Simulation summary

PBEsol on r²SCAN+rVV10 geometries gives a free-standing (100) slab of polar orthorhombic (Pca21) HfO₂ with 6 cation layers (polar axis c, bare) (remark: not checked against measurements; it may have no barrier to the lower form; only metastable) an E_surf (mean of both faces) of 1.63 J/m2, an excess energy over the monoclinic bulk crystal (space group P21/c) of 489.2 meV per cation and a size of the vacuum-level shift from one face to the other of 0.00 eV.
r²SCAN+rVV10 gives an antipolar Pbca Hf₀.₅Zr₀.₅O₂ (001) slab in vacuum (6 cation layers) (indexed on a 10.0 × 5.2 × 5.1 Å cell, Hf and Zr in alternate planes, at +3% biaxial strain, bare) (remark: not checked against measurements; it may have no barrier to the lower form; only metastable) an E_surf (mean of both faces, relative to the equally strained crystal) of 1.94 J/m2, an E_rel (ref. bulk m-phase, P21/c, at zero strain) of 674.1 meV per cation, an E − E_min (E_min: lowest energy found for this film) of 64 meV per cation and a size of the vacuum-level shift from one face to the other of 0.16 eV.
r²SCAN on r²SCAN+rVV10 geometries gives an antipolar Pbca ZrO₂ (010) slab in vacuum (4 cation layers) (indexed on a 10.1 × 5.3 × 5.1 Å cell, bare) (remark: not checked against measurements; it may have no barrier to the lower form; only metastable) an E_surf (mean of both faces) of 1.68 J/m2, an excess energy over the monoclinic bulk crystal (space group P21/c) of 712.5 meV per cation and a size of the vacuum-level shift from one face to the other of 0.00 eV.